Calculated properties

PBE0-D3(BJ)/SMD//B3LYP-D4 predicts that acid hydrolysis of the Al–P bond in the AlP cluster model Al(OH)2(H2O)-PH2 by aqueous H3O⁺ (extra explicit H2O: 3, etchant: 1 mol/L, reaction type: hydrolysis) (remark: this method missed its lab check; includes the metal's uptake of water; the metal may hold too few waters) has a ΔG of the reactant complex vs. separated reactants (25 °C) of -17.4 kJ mol⁻¹, a Gibbs energy of TS1 with respect to the separated reactants at 25 °C, step with 2 H transfers of 13.9 kJ mol⁻¹, a G(intermediate) − G(separated reactants) at 25 °C (bond intact, no new metal-bound group other than water) of -56.8 kJ mol⁻¹ and a ΔG of the product complex vs. separated reactants (25 °C) of -81.6 kJ mol⁻¹.
rev-vdW-DF2 predicts that the reaction Al(Me-amd)I* → AlI* + Me-amd* on Al/Cu-terminated θ-CuAl2(101) (Me-amd: N,N'-dimethylacetamidinate) has a d(Al–N) at the transition state for the bond being cleaved of 2.78 angstrom, a rigid-slab imaginary frequency at the first-order saddle point, given as a positive number of 93 cm-1, a net QTAIM charge on the adsorbate in the transition state of -0.48 e and a change in forward activation energy on including zero-point energy of 0.01 eV.
LAK on r2SCAN geometries gives an O atom (bonded to 2 Ga at 1.80 to 1.81 Å) in a-InGaZnO (In:Ga:Zn = 2:3:1) (quenched structure 5, no defects) (remark: such values missed their lab check; a learned potential made the glass) an oxygen-17 quadrupolar coupling C_Q of -4.47 MHz.
optB88-vdW//rev-vdW-DF2 predicts that N2H4 adsorbed on Mo(110) with an I precoverage of 6.2 nm⁻² (periodic surface cell of 1.12 square nanometres) (remark: the same calculation in rev-vdW-DF2 missed its lab check on clean surfaces) has an Ead (negative = bound) of -1.15 eV and an adsorption energy relative to that on the clean surface (positive = destabilized) of 0.56 eV.
binary-encounter-Bethe (BEB) theory on G0W0 levels//ωB97X-D3(BJ) gives gaseous SiH3CH2SiH2Me (name: 1,3-disilabutane) (remark: not checked against measurements) a 100 eV total electron ionisation (EI) cross-section of 13.9 Å², a 200 eV total electron ionisation (EI) cross-section of 10.5 Å², a 500 eV total electron ionisation (EI) cross-section of 5.90 Å² and a 1000 eV total electron ionisation (EI) cross-section of 3.51 Å².
rev-vdW-DF2 gives an ordered monolayer of the amine C4H11N (R-NH2 → RNH2*, R = butyl) on Al(111) (clean surface) (3.63 molecules per square nanometre, with 1 in the computational cell) (remark: not checked against measurements) a work function of the unfunctionalized surface of 4.25 eV.
DFT-r2SCAN predicts that Si on Ga's site with added H near the interface of Al2O3 on GaN(0001) (distance from interface 1 6.1 Å, within GaN, (0001) Ga-face in contact with Al2O3) (remark: one site in one model; the passivant doesn't stay bonded at the defect; this method missed its lab check) has a N–H bond length in charge state +2 of 1.013 angstrom, a nitrogen–hydrogen harmonic stretching wavenumber, charge state +2 of 3514 cm-1, an anharmonic N-H stretch wavenumber, charge state +2 of 3369 cm-1, a harmonic N-D stretch wavenumber at charge state +2 of 2568 cm-1 and an anharmonic N–D stretching-mode wavenumber (q = +2) of 2489 cm-1.
DFT-HSE06 predicts that a Si vacancy near the SiO2/4H-SiC(11-20) interface (at a depth of 3.8 Å in the 4H-SiC from interface 1, site bound to 4 C) (remark: one site in one model; the defect moves or rebonds away from this site; this method missed its lab check) has a Fermi contact term of the C-13 hyperfine interaction on the highest-spin-density atom, charge state +1 of 117.3 MHz.
binary-encounter-Bethe (BEB) theory on G0W0 levels//ωB97X-D3(BJ) predicts that gaseous N2F2 (name: difluorodiazene) (remark: not checked against measurements) has a kiz (Maxwellian, Te = 2 eV) of 1.6e-17 m³/s, a kiz (Maxwellian, Te = 3 eV) of 2.5e-16 m³/s, a kiz (Maxwellian, Te = 5 eV) of 2.8e-15 m³/s and a kiz (Maxwellian, Te = 10 eV) of 2.2e-14 m³/s.
HSE06 (relaxed in HSE06) + transition-state theory with r2SCAN prefactors gives H_i defect in amorphous In-Ga-Zn oxide, cation ratio In:Ga:Zn = 10:1:1 (177-atom supercell, sample 5) (remark: a learned potential made the glass; the activation energy is too high, to judge by measurements) a defect diffusivity at 100 °C in charge state +1, as log10(D in cm²/s) of -18.6, a defect diffusivity at 200 °C in charge state +1, as log10(D in cm²/s) of -14.9, a defect diffusivity at 300 °C in charge state +1, as log10(D in cm²/s) of -12.5 and a defect diffusivity at 400 °C in charge state +1, as log10(D in cm²/s) of -10.8.
HSE06 ΔSCF on r2SCAN+rVV10 geometries predicts that an F atom (bonded to C, and to Si of the surface) of intact adsorbed CF4 on clean β-Si3N4(0001) slab (0.67 nm⁻² coverage) (remark: its lab check passed, but had no case like this; the surface is metastable, as it has a lower form; at best metastable, as a reacted form is lower) has a F 1s binding energy (referenced to the vacuum level of the adsorbate-free surface, calibrated to one measured line) of 695.08 eV.
DD-PBE0 gives Cl on O's site in amorphous In-Ga-Zn oxide (In:Ga:Zn = 3:1:1) (at an O site originally bonded to Zn at 1.96 Å, Zn at 2.06 Å, In at 2.08 Å, Zn at 2.14 Å) (remark: a learned potential made the glass; not checked against measurements; one site in one model) a Fermi level, counted upwards from the conduction band minimum, at which the ion takes two electrons and parts into a neutral O vacancy and a distant ion (charge +1) of 0.47 eV.